## wurtzite-type AlN with zinc substituted on 8.33% and silicon on 8.33% of the cation sites, (0001) film, biaxial strain ε = 0%, one quasi-random cation arrangement in an Al$_{40}$Zn$_4$Si$_4$N$_{48}$ cell
r2SCAN results
remark: not checked against measurements
longitudinal sound speed along c at open circuit: 10.66 km/s

## CrGa4 (space group Im-3m), r2SCAN structure
HSE06 results
remark: its Fermi surface is small, so slight doping could change this greatly
mean Fermi velocity: 4.84 ×10⁵ m/s

## nitrogen incorporated in place of oxygen in an amorphous oxide of In, Ga and Zn in the atomic ratio 4:1:1, O site originally coordinated by Ga (1.82 Å) and two In (2.11 and 2.17 Å)
r2SCAN results
remark: a learned potential made the glass; not checked against measurements, and a related check on crystals missed; one site in one model
reaction energy of filling the O vacancy (negative if favourable) (from ½N2, charge 0 when empty and -1 when filled, Fermi level at the conduction band minimum): 0.87 eV
reaction energy of filling the O vacancy (negative if favourable) (from ½N2, charge +2 when empty and -1 when filled, Fermi level at the conduction band minimum): 2.15 eV

## Si(NCO)$_4$-adsorbed α-cristobalite SiO$_2$ (101) surface, 4.9 single silanol groups/nm², coverage 0.61 × 10¹⁴ cm⁻², molecular state
RPBE-D3//r2SCAN+rVV10 results
remark: the same calculation in r2SCAN+rVV10 missed its lab check
adsorption energy (negative if bound): -0.62 eV

## tetragonal PbZr$_{0.5}$Ti$_{0.5}$O$_3$(001) thin film (space group P4mm) with copper (001) top and bottom electrodes shorted together, 17 cation planes thick, ending in PbO, ordered alloy, fcc Cu strained to fit the film, single domain
r2SCAN+rVV10 results
remark: the same calculation in HSE06 missed its lab check; an interface reacted
electron barrier (interface that the polarization points away from): 1.02 eV
electron barrier (interface that the polarization points toward): 0.96 eV
hole barrier (interface that the polarization points away from): 1.77 eV
hole barrier (interface that the polarization points toward): 1.83 eV

## gas-phase reaction Al(nPr)Cl2 → AlHCl2 + propene
ωB97M(2)//PBE0-D3(BJ) results
remark: the same calculation in ωB97M-V missed its lab check
activation enthalpy at 298 K (one step): 140.4 kJ/mol

## the fcc Rh(111) / 7 atomic planes of N-terminated rock-salt TiN(111) / fcc Rh(111) junction, listed from the bottom up, matched at 9:7:9 surface cells, strained by up to 1.2%, each crystal's close-packed rows turned from the last one's by 19° then 19°, the two leads twinned
PBEsol results
remark: the same calculation in r2SCAN missed its lab check; an idealized interface
work of adhesion (between the TiN and the upper Rh): 2.46 J/m²

## wurtzite GaN alloyed with La at 16.7% of the cation sites, (0001) film, biaxial strain ε = 0%, one quasi-random cation arrangement in a Ga$_{40}$La$_8$N$_{48}$ cell
r2SCAN results
remark: not checked against measurements
longitudinal sound speed along c at open circuit: 6.84 km/s

## gas-phase dissociative ionization e⁻ + Sn(iPr)(NMe2) → Sn(NMe2) + iPr⁺ + 2 e⁻
ωB97M-V//ωB97X-D3(BJ) results
remark: not checked against measurements
thermochemical threshold energy at 0 K: 9.31 eV

## cubic AlAs, H-on-As substitution, q = +2, H relaxed off-site, no electron–phonon scattering
r2SCAN + T-matrix and Boltzmann transport results
remark: this method missed its lab check on dopants that give free carriers; the defect's scattering is probably a little low
threshold defect concentration (lowering the lattice thermal conductivity at 300 K by 10%): 1.8e+18 cm⁻³
threshold defect concentration (lowering the lattice thermal conductivity at 300 K by 50%): 2.3e+19 cm⁻³

## amorphous InGaZnO$_4$ quenched at 3 K/ps, O atom (neighbours Ga at 2.01 Å (which has 5 O), In at 2.06 Å (5 O), Zn at 2.10 Å (4 O), In at 2.19 Å (6 O); 3.85 Å from the defect) at interstitial H (charge -1; as H on metal; nearest metals In at 1.8 Å, Ga at 2.1 Å, Ga at 2.6 Å, Ga at 2.8 Å and Ga at 2.8 Å)
LAK ΔSCF on r2SCAN geometries results
remark: not checked against measurements; a learned potential made the glass; usually not the lowest form at this charge; includes a lasting rearrangement of the glass; without the cell's charged background, about 0.2 eV higher per unit of positive charge
core-level O 1s binding-energy shift (relative to its element's mean in the defect-free film): -0.08 eV

## rhombohedral YOF (space group R-3m), In-on-Y substitution, using elemental reference phases for the atomic chemical potentials
HSE06 results
remark: a hybrid suits this metal reservoir poorly; not checked against measurements
formation energy with Fermi level in mid gap: 6.26 eV
most stable charge with Fermi level in mid gap: 0.00 e
formation energy with Fermi level at valence band top (charge 0): 6.26 eV
formation energy with Fermi level at valence band top (charge -2): 16.18 eV

## 4H-SiC (space group P63mc), Al on Si's site next to interstitial C, 4H polytype, charge 0, spin 1/2, on the quasi-cubic site of Si, about Cs symmetry, nucleus: C with 4 Si at 1.88 to 1.91 Å, 2.72 Å from the atom with the most spin, mean of 2 alike
r2SCAN on HSE06 geometries results
remark: in a test radical the isotropic part was over 25% off the all-electron value
isotropic ¹³C hyperfine coupling a: 47.3 MHz
axial ¹³C hyperfine coupling b (A∥ = a + 2b): 4.11 MHz

## diamond-cubic Ge, substitutional W impurity, neutral defect with 2 unpaired electrons
r2SCAN results
distance from W to Ge (the 4 nearest Ge): 2.48 Å
stretching force constant between W and Ge (the 4 nearest Ge): 9.8 eV/Å²

## the aqueous reaction HF + Ge(OH)3(OSiH3) → SiH3(OH) + GeF(OH)3, undissociated molecules at 1 mol/L in pure water, no explicit solvent
PBE0-D3(BJ)/SMD//B3LYP-D4 results
remark: checked against only a few measurements; the continuum hydrates HF too weakly
Gibbs energy of reaction at 25 °C: -20.3 kJ/mol

## V_O defect in the interface region of SiO$_2$ on GaN(1-100), interface 2, 2.2 Å into a-SiO$_2$, site CN = 2 (Si), ε$_F$ at VBM of GaN, μ set by the O$_2$ molecule
r2SCAN results
remark: one site in one model; not checked against measurements
formation energy (charge +2): 4.29 eV
formation energy (charge +1): 4.62 eV
formation energy (charge 0): 5.11 eV

## breaking of the Si–Cl bond in SiH$_3$-Cl by aqueous HF$_2$⁻, 3 additional explicit water molecules, 1 M etchant, associative mechanism
B3LYP-D4/C-PCM results
remark: this method missed its lab check; rough, as its top isn't a saddle
Gibbs energy rise at 25 °C (between the two points that set ωB97M-V's barrier): 28.9 kJ/mol

## shorted KNbO$_3$ FeCAP (P4mm phase, (001) orientation) with MoO$_2$-terminated SrMoO$_3$(001) on both sides, monodomain ferroelectric of 17 cation planes with KO terminations, cubic-perovskite-type SrMoO$_3$ epitaxially strained to it, atomically sharp interfaces
r2SCAN+rVV10 results
remark: not checked against measurements; carriers spilled into the film in r2SCAN+rVV10, so barriers and fields reflect a pinned band edge, not the interface
out-of-plane zero-field polarization of the structure in the film's middle: 31.8 μC/cm²

## anatase-phase TiO$_2$, (112) epilayer, biaxial strain -2%, SG C2/c, parent anatase axes, a ≤ b, single domain, T = 0 K, const. strain
LDA results
remark: the same calculation in r2SCAN+rVV10 missed its lab check
lowest principal static permittivity: 25.6
middle principal static permittivity: 46.6
highest principal static permittivity: 54.7

## wurtzite-type AlN with magnesium substituted on 8.33% and silicon on 8.33% of the cation sites, (0001) film, biaxial strain ε = -3%, one quasi-random cation arrangement in an Al$_{40}$Mg$_4$Si$_4$N$_{48}$ cell
LDA results
remark: the same calculation in r2SCAN+rVV10 missed its lab check
optical permittivity perpendicular to c: 4.42
optical permittivity along c: 4.73

## ZB InP, Au-on-In substitution, under the most favourable growth conditions for the dopant, Δμ_Au = -0.04 eV and Δμ_In = -0.49 eV relative to the elemental phases
r2SCAN+rVV10 with HSE06 band edges results
remark: the defect may not keep this charge in a larger cell; not checked against measurements
formation energy with Fermi level at valence band top (charge +2): 2.37 eV

## layered hexagonal (held flat) AlN with Gd on 16.7% of the cation sites, clamped to the wurtzite phase's (0001) plane at +2% biaxial strain, one quasi-random Al40Gd8N48 cell
r2SCAN results
remark: not checked against measurements
lattice constant a: 3.297 Å
lattice constant c: 4.636 Å

## bare Ru(0001) surface, band of the in-plane vibration of H bonded to three Ru (2 modes per cell) at the reacting site before the step Cl* + H* → HCl (earlier: HCl dissociates at a bond to H), slab model with a cell area of 1.0 nm²
r2SCAN+rVV10 results
remark: not checked against measurements
infrared intensity (per cell, field normal to the surface): 0.0 km/mol

## dissociation of Ta(NH)Br* into Ta(NH)* and Br* on N-terminated ε-TaN(10-11)
rev-vdW-DF2 results
remark: this method puts whole depositions too far uphill
reaction energy (each species adsorbed separately): 0.17 eV